Simulation summary

α-GeTe [R3m] was studied in r2SCAN+rVV10 and r2SCAN, where its frequency of the strongest IR mode equals 98 cm^-1, its intensity of the strongest infrared line equals 1307 km/mol, its total IR intensity equals 1498 km/mol and its highest polar longitudinal optical phonon frequency equals 169 cm^-1.
Sc2SeS2 [Immm] was studied in r²SCAN, where its frequency of the strongest IR mode equals 274 cm^-1, its intensity of the strongest infrared line equals 1548 km/mol, its total IR intensity equals 4013 km/mol and its highest polar longitudinal optical phonon frequency equals 414 cm^-1.